compound & space group & system & method & remark & result & experiment \\
\hline
BaAuZn2Si & I4mm & - & PET-OMat-S (machine-learned potential) & without LO-TO splitting & highest zone-center phonon 237 cm-1 & - \\
Li2GeO3 & #19 & - & SevenNet-0 (machine-learned potential) & - & shear modulus (Hill average) 27.47 GPa; Young's modulus (Hill average) 72.21 GPa; highest zone-centre vibration of the computed cell 806.5 cm⁻¹; Poisson's ratio (Hill average) 0.314; longitudinal speed of sound in a polycrystal 5.609 km/s; transverse speed of sound in a polycrystal 2.919 km/s & - \\
Au3Li & #69 & - & optB88-vdW & - & theoretical band gap 0.00 eV & - \\
Li5PS & #123 & - & PBEsol+D3(BJ) & - & formation energy -1.03 eV/atom & - \\
Zr3Co & #63 & - & GGA-PBEsol & - & density of states within about 0.2 eV of the Fermi level 1.138 states/eV per atom & - \\
In2Te & #63 & biaxially strained by -2% in the (100) plane & GGA-PBEsol & - & volume 28.8 Å³/atom & - \\
Sn2Te3 & #166 & - & DFT-LDA & - & formation energy -0.19 eV/atom & - \\
ordered Cd0.25Hg0.75O & #6 & biaxially strained by -2% in the (010) plane & r2SCAN+D3(BJ) & - & lattice constant a 3.406 Å; lattice constant b 5.375 Å; lattice constant c 6.703 Å; density 10.72 g/cm³; mean distance to the nearest neighbour 2.039 Å; shortest distance from O to its first shell of neighbours 1.996 Å & - \\
Zn & #166 & - & GGA-PBEsol & - & density of states within about 0.2 eV of the Fermi level 0.283 states/eV per atom; mean Fermi velocity 13.09 10⁵ m/s; Drude plasma energy (mean over directions) 10.21 eV; Drude plasma energy (in the basal plane) 9.889 eV; Drude plasma energy (along c) 10.82 eV; resistivity times mean free path, ρλ (mean over directions) 6.987 10⁻¹⁶ Ω m² & Zn (P63/mmc): plasma energy 10 eV \\
NiRu3Cu8 & #164 & - & DFT-LDA & - & density of states within about 0.4 eV of the Fermi level 0.745 states/eV per atom & - \\
V2MoN3 & #155 & - & HSE & without LO-TO splitting & highest zone-center phonon 672 cm-1 & - \\
ThSe2Cl2 & #12 & biaxially strained by +3% in the (001) plane & HSE06+D3(BJ) & - & lowest optical phonon at the zone centre (negative if imaginary) 34.58 cm⁻¹ & - \\
GaAl3P3Sb & #8 & - & PET-OMat-S (machine-learned potential) & - & volume 23.0 Å³/atom & - \\
ZnGaAlSeS2Te & P1 & - & r2SCAN+SOC & - & volume 24.3 Å³/atom & - \\
In2Al4N5P & #156 & - & PET-OMat-S (machine-learned potential) & - & shear modulus (Hill average) 60.79 GPa; Young's modulus (Hill average) 158.4 GPa; elastic constant C11 213.0 GPa; elastic constant C12 86.73 GPa; elastic constant C13 85.53 GPa; elastic constant C33 268.9 GPa & - \\
Cd2Sn2SSe3 & #25 & with the lattice vectors of Pb2Sn2SSe3 & MACE-MPA-0 (machine-learned potential) & without LO-TO splitting & highest zone-center phonon 205 cm-1 & - \\